Calculated properties

crystal, theory, "highest vibration at Γ, without the longitudinal shift [cm⁻¹]"
CdI2-type TiTe₂, r2SCAN+D4, 266